Mn1 O4 S1 in Cmcm, (112) face
functional: r²SCAN+U
H adsorption energy at an anion site: 1.38 eV

ZnCoFe4O8 in R3m, (11-20) surface, on: anion
functional: r²SCAN+U
H adsorption energy at an anion site: -1.12 eV

powellite (CaMoO4), (001) face
functional: r2SCAN
H adsorption energy at an anion site: 0.63 eV

Y5Ru2O12 in C2/m, (11-2) surface
functional: r2SCAN
H adsorption energy at an anion site: -0.94 eV